Computed values

Y2NBr3 [Ibam], at 3 gigapascals | WC | electron effective mass m*: 0.96 m0
SnGe2SiO8 [C2/m], (001) biaxial strain, ε = +1% | PBEsol+D3 | electron effective mass m*: 0.24 m0
ScAlO3 [R3m] | rev-vdW-DF2 | electron effective mass m*: 1.60 m0
Se5S [P1], -1% [001] uniaxial strain | GLLB-SC | electron effective mass m*: 0.29 m0
MgV2O6 [C2/m], at 10 gigapascals | GGA-PBE | electron effective mass m*: 2.18 m0
LaYSc2O6 [R32] | r²SCAN | electron effective mass m*: 0.93 m0
HfSnO4 [P4/mmm] | GGA-PBEsol | electron effective mass m*: 0.22 m0
Na3NbO8 [I-42m], (001) biaxial strain, ε = +1% | PW91 | electron effective mass m*: 2.39 m0
Sc5Al2N7 [R-3m], +1% uniaxial strain along [0001] | GGA-PBE | electron effective mass m*: 0.30 m0
Ba2CdB6O12 [R-3] | GGA-PBE | electron effective mass m*: 0.59 m0
rhombohedral Al4C3 | r²SCAN | electron effective mass m*: 0.35 m0
GeCdZn4O6 [Cm] | GGA-PBE | electron effective mass m*: 0.79 m0
BaPbSn2O6 [P4/mmm], +1% uniaxial strain along [001] | GGA-PBEsol | electron effective mass m*: 0.22 m0
CdGe2I6 [P-3m1], +3% biaxial strain in the (0001) plane | LDA | electron effective mass m*: 0.27 m0
8H-ZnS | WC | electron effective mass m*: 0.17 m0; vs measured: ZnS (phase not stated): electron mass = 0.28 m_e (300 K)
trigonal Se, -0.75% [11-20] uniaxial strain | rev-vdW-DF2 (remark: doubtful: it relaxed to a cell whose proportions differ from the given one's by over 8%) | electron effective mass m*: 0.10 m0
InAlN2 [C2] | GGA-PBEsol | electron effective mass m*: 0.16 m0
ScAgSe2 [R3m], same cell size and shape as ScAgS2 | GGA-PBEsol (remark: doubtful: the gap is so narrow that the bands may be inverted) | electron effective mass m*: 0.50 m0
MgCdZnO3 [P3m1], +1.5% [1-100] uniaxial strain | GGA-PBE | electron effective mass m*: 0.19 m0
SnO2 [P6_222] | GGA-PBEsol | electron effective mass m*: 0.36 m0; vs measured: SnO2 (P42/mnm): electron mass = 0.3 m_e (density-of-states)
WMoO4 [P-6m2], (0001) biaxial strain, ε = -3% | optB88-vdW | electron effective mass m*: 0.70 m0
tetragonal BaTiO3 [P4mm], -0.5% [100] uniaxial strain | GGA-PBE | electron effective mass m*: 0.66 m0; vs measured: BaTiO3 (P4mm): electron mass = 6.5 m_e (n-type)
GeSi2 [C2/m], +3% strain along the [100] axis, no transverse cell relaxation | LDA (remark: doubtful: the gap is so narrow that the bands may be inverted) | electron effective mass m*: 0.21 m0
gamma-Li3AsO4, (001) biaxial strain, ε = -0.75% | GGA-PBE (remark: doubtful: the differences between the cells may be largely numerical noise or rounding) | electron effective mass m*: 0.63 m0